Computed values

Crystal & Symmetry & System & Theory & Remark & Result & observed \\
\hline
TiHf2NbO8 & Cmmm & - & HSE06 & - & largest atomic spin magnetic moment 0.752 μ_B & - \\
silver chromium thiophosphate & No. 13 & - & r2SCAN & not the ground state & largest atomic spin magnetic moment 2.888 μ_B & - \\
BaPdI$_4$O$_{12}$ & No. 1 & F-for-O substitution (FO) (site 4 of 12), 8.33% F doping & PBEsol & doubtful: the result may have an error that comes from the set-up or the analysis & largest atomic spin magnetic moment 0.149 μ_B & - \\
BaSr$_2$CrF$_8$ & No. 2 & - & PBEsol+SOC & - & largest atomic spin magnetic moment 3.637 μ_B; max. abs. orbital moment on a single atom 0.022 μ_B & - \\
ErBi2O4I & P4/mmm & - & r2SCAN & - & largest atomic spin magnetic moment 2.946 μ_B & - \\
CeIrIn$_5$ & No. 123 & - & vdW-DF-cx & - & largest atomic spin magnetic moment 0.608 μ_B & - \\
CsCrSe2 & R-3m & - & r2SCAN & - & largest atomic spin magnetic moment 3.162 μ_B & - \\
RbNiC$_2$N$_2$Cl & No. 139 & - & LDA & - & largest atomic spin magnetic moment 1.426 μ_B & - \\
barium hexafluororhodate(IV) & No. 166 & S-for-F substitution (SF), substitution level 1/18 & r2SCAN & - & largest atomic spin magnetic moment 0.764 μ_B & - \\
FeBi$_2$F$_8$ & No. 12 & (010) facet, thickness t = 11.0 Å & r2SCAN & - & largest atomic spin magnetic moment 3.531 μ_B & - \\
La$_3$ScO$_6$ & No. 38 & neutral vacant La site (VLa) (site 2 of 2), simulation box of 30 atoms & r²SCAN+D3(BJ)-ATM & - & largest atomic spin magnetic moment 0.591 μ_B & - \\
Cr$_2$MnZnF$_8$ & No. 12 & (100) facet, thickness t = 6.8 Å & HISS & not the ground state & largest atomic spin magnetic moment 4.351 μ_B & - \\
PbSb2O6-type manganese antimonate & - & (11$\bar{2}$0) facet, thickness t = 5.2 Å & r2SCAN & doubtful: the cell's symmetry or starting geometry may have kept it from a lower structure & largest atomic spin magnetic moment 2.525 μ_B & - \\
scheelite-type europium(II) molybdate & - & - & mTASK & - & largest atomic spin magnetic moment 6.599 μ_B & - \\
Ba2MnAs2O8 & P-1 & - & r2SCAN & - & largest atomic spin magnetic moment 4.303 μ_B & - \\
Na$_2$MnBr$_2$Cl$_2$ & No. 25 & - & SCAN & - & largest atomic spin magnetic moment 4.541 μ_B & - \\
manganese aluminum & No. 221 & - & WC & doubtful: the result may owe much to the strain of another method's geometry & largest atomic spin magnetic moment 2.453 μ_B & MnAl (τ, P4/mmm): ordered moment 1.94 μB (for Mn) \\
Sc6ReO12 & R-3 & - & vdW-DF-cx & - & largest atomic spin magnetic moment 0.657 μ_B & - \\
MnNb$_2$S$_4$Se$_2$ & No. 156 & - & HSE12 & not the ground state & largest atomic spin magnetic moment 3.918 μ_B & - \\
ErSeI & No. 59 & atomically thin sheet, thickness of 2 layers & HISS & not the ground state & largest atomic spin magnetic moment 3.000 μ_B & - \\
MgMnTeO$_6$ & No. 149 & - & optB88-vdW & not the ground state & largest atomic spin magnetic moment 2.628 μ_B & - \\
HfSn4SSe9 & - & P substituting for Se (site 2 of 9) in a sheet, 1 in 18 & mBEEF & - & largest atomic spin magnetic moment 0.239 μ_B & - \\
Cu$_2$Ge$_3$O$_8$ & No. 12 & - & HISS & not the ground state & largest atomic spin magnetic moment 0.817 μ_B & - \\
HgMnO$_3$ & No. 148 & - & LDA+U & - & largest atomic spin magnetic moment 2.835 μ_B & - \\